According to r2SCAN, SnGe3O8 (space group Immm) has a heat of formation of -1.79 eV/atom.
At the r2SCAN level, Y5FeNi (space group No. 9) shows a heat of formation of -0.03 eV/atom.
According to r2SCAN, RbNa4Hf3Ti4Te14 (space group No. 164) has a heat of formation of -0.99 eV/atom.
At the HSE06 level, ordered In0.5Al1.5O3 (space group No. 15) shows a heat of formation of -2.74 eV/atom.
At the r2SCAN+rVV10 level, Co3Sn3As4 (space group P21/c) shows a heat of formation of -0.09 eV/atom.
According to r2SCAN+U, Ni2InAlO5 (space group P21) has a heat of formation of -2.00 eV/atom.
At the r2SCAN+rVV10 level, MnSb2Se5 (space group P21/m) shows a heat of formation of -0.33 eV/atom.
At the r2SCAN level, full-Heusler MnCo2As shows a heat of formation of -0.19 eV/atom.
At the r2SCAN+rVV10 level, InSbSe3 (space group Fdd2) shows a heat of formation of -0.48 eV/atom.
According to r2SCAN+rVV10, CuPd2F6 (space group P21/c) has a heat of formation of -1.55 eV/atom.
According to r2SCAN, Sr9Nb7O24 (space group R-3) has a heat of formation of -3.10 eV/atom.
According to r2SCAN+U, Cu3WO5 (space group No. 47) has a heat of formation of -1.17 eV/atom.